amorphous ternary oxide containing gallium and zinc in a mole ratio of 1 to 5, Zn atom (bonded to 4 O; 3.44 Å from the defect) at interstitial H (charge +1; as a hydroxyl; nearest metals Zn at 2.4 Å, Zn at 2.6 Å, Zn at 2.6 Å, Zn at 3.0 Å and Ga at 3.0 Å) by LAK on r2SCAN geometries (remark: such values missed their lab check; a learned potential made the glass) -> ⁶⁷Zn C_Q 26.0 MHz
amorphous In-Ga-Zn oxide (In:Ga:Zn = 1:2:1), Zn atom (bonded to 4 O at 1.96 to 2.06 Å), defect-free, quenched sample 2 by LAK on r2SCAN geometries (remark: such values missed their lab check; a learned potential made the glass) -> ⁶⁷Zn C_Q 16.8 MHz
amorphous ternary oxide containing indium and zinc in a mole ratio of 1 to 3, Zn atom (bonded to 4 O; 2.36 Å from the defect) at interstitial H (charge +1; as a hydroxyl; nearest metals Zn at 2.4 Å, Zn at 2.5 Å, Zn at 2.5 Å, Zn at 2.5 Å and In at 2.6 Å) by r²SCAN (remark: such values missed their lab check; a learned potential made the glass) -> ⁶⁷Zn C_Q -25.2 MHz, electric-field-gradient (EFG) asymmetry η 0.54
amorphous ternary oxide containing indium and zinc in a mole ratio of 1 to 1, Zn atom (with a share of the trapped electrons; neighbours O at 2.00, 2.01 and 2.04 Å; nearest metal Zn at 2.59 Å; 1.8 Å from the defect) at an O vacancy (charge 0; the missing O was bonded to 1 In and 3 Zn; nearest metals Zn at 1.4 Å, Zn at 1.8 Å, Zn at 1.9 Å, In at 2.3 Å and Zn at 3.0 Å) by HSE06 on r2SCAN geometries (remark: such values missed their lab check; a learned potential made the glass) -> ⁶⁷Zn C_Q 19.4 MHz, electric-field-gradient (EFG) asymmetry η 0.56